Formula, Space group, System, Theory, Specific surface energy [J/m^2]
Bi2MgTe4, C2/m, (001) surface, r²SCAN+rVV10, 0.4
GaSiAsO6, P312, (0001) surface, r2SCAN, 1.4
trigonal Sc3Fe5Co(02-21) surface, #164, -, r2SCAN, 2.1
tetragonal ordered BeTe0.5Se0.5(103) surface, #122, -, r²SCAN+rVV10, 0.8